DFT results

ZnNi2O4 (Fd-3m), no spin | revPBE (remark: doubtful: it includes the strain energy of another functional's geometry) | E − E(FM start): 138.8 meV per Ni atom